{"formula": "Y₂La₄O₉", "sg": "P1", "case": "oxygen-site sulfur (S_O) (site 8 of 9), 1 out of 18", "xc": "HSE06", "calculated maximum gap around the Fermi energy [eV]": 5.061, "calculated highest occupied to lowest unoccupied eigenvalue gap [eV]": 5.061}